First-principles data

Q: What does r²SCAN+rVV10//rev-vdW-DF2 give for BH3 adsorbed on a (321) molybdenum surface already carrying 1.8 acetylacetonate groups per square nanometer (1.67 nm² cell, acac: acetylacetonate) (remark: the same calculation in rev-vdW-DF2 missed its lab check on clean surfaces; the layer has a lower arrangement that the search missed)?
A: The adsorption energy E_ads (negative = bound) is -3.27 eV.